Calculated properties

## ZrSn2S4Se2 (P3m1), -3% uniaxial strain along [11-20]
rVV10 results
E_strain: 7.485 meV atom⁻¹
tension-positive uniaxial stress: -3.352 GPa

## rhombohedral In3Al2P2Bi3 (R3m)
GAM results
average volume per atom: 33.1 Å³ per atom

## tetragonal ZnSnSb2 (I-42d), under biaxial strain of +2.4% in the (001) plane
r²SCAN results
lowest zone-center optical phonon frequency (negative if imaginary): 50.71 cm^-1

## cubic KNa2P (Fm-3m)
r²SCAN results
volumetric mass density: 2.094 g/cm³
average nearest-neighbor distance ⟨dNN⟩: 3.103 Å
a-axis lattice constant: 7.166 Å
⟨d⟩ from the P site to its 8 NNs: 3.103 Å